Simulation summary

compound & space group & case & method & remark & result \\
\hline
CdSn2Te3 & I4/mmm & neutral Cd vacancy, 30-atom cell & GGA-PBEsol & - & density of states N(E) averaged over approximately E$_{F}$ ± 0.4 eV 0.296 states/eV per atom \\
tetragonal Ir$_{4}$CuGa$_{3}$ & I4/mmm & neutral Ga$_{Cu}$, supercell size: 32 atoms, reference: pure elements & HSE06 hybrid DFT & doubtful: it includes the strain energy of another functional's geometry & E$_{f}$ -1.48 eV \\
tetragonal VAu$_{3}$ & P4/nmm & (100) surface, film thickness 7.8 Å & GGA-PBEsol & - & density of states N(E) averaged over approximately E$_{F}$ ± 0.2 eV 0.575 states/eV per atom \\
AsP$_{5}$ & - & neutral V$_{P}$ (site 4 of 5) in a sheet, periodic cell with 30 atoms & LAK & doubtful & conduction band minimum below the vacuum level 4.63 eV \\
monoclinic BaTiS$_{4}$ & C2/c & (001) surface, film thickness 8.3 Å & HSE06 hybrid DFT & - & conduction band minimum below the vacuum level 3.38 eV \\
PbCd2STe2 & P3m1 & (11-20) surface, 4.7 Å film & GGA-PBEsol & - & VBM depth below vacuum 5.40 eV \\
monoclinic Zr$_{2}$TiN$_{2}$ & C2/m & - & r2SCAN meta-GGA & - & minimum interatomic distance 2.035 Å \\
tetragonal ScZrInGa & P4mm & - & WC & doubtful & mean magnitude of the group velocity on the Fermi surface 2.468 10⁵ m/s \\
tetragonal PdAuAl$_{4}$ & P4/mmm & (101) surface, film thickness 6.9 Å & DFT-LDA & - & work function Φ 4.48 eV \\
monoclinic Rh$_{5}$Cu & C2/m & (110) surface, film thickness 10.2 Å & r2SCAN meta-GGA & - & E$_{surf}$ 2.59 J/m² \\
orthorhombic CsNa$_{2}$H$_{3}$ & Immm & (100) surface, film thickness 8.2 Å & TPSS & - & VBM depth below vacuum 4.10 eV \\
triclinic ZrS$_{2}$I$_{2}$ & P-1 & - & r²SCAN+D3(BJ) & - & lattice constant a 7.167 Å; cell length b 7.185 Å; cell length c 7.881 Å \\
tetragonal Pd$_{3}$NiCu$_{2}$ & P4/mmm & neutral V$_{Pd}$ (next to 4 Cu and 4 Ni), periodic cell with 24 atoms & GGA-PBEsol & - & average outward displacement of the defect's nearest neighbors -0.195 Å; largest host-atom relaxation distance 0.300 Å \\
trigonal NaLiCuF$_{6}$ & P312 & (11-20) surface, film thickness 5.0 Å & HSE03 & - & net magnetization 0.11 μB per atom \\
tetragonal HfZr$_{3}$TiN$_{5}$ & I4mm & - & r2SCAN meta-GGA & - & density of states N(E) averaged over approximately E$_{F}$ ± 0.4 eV 0.358 states/eV per atom \\
tetragonal Mg$_{8}$In & I4/mmm & neutral V$_{Mg}$ (next to 2 In and 10 Mg), supercell size: 27 atoms, chemical potential limit: Mg-rich & DFT-LDA & doubtful: it includes the strain energy of another functional's geometry & E$_{f}$ 0.92 eV \\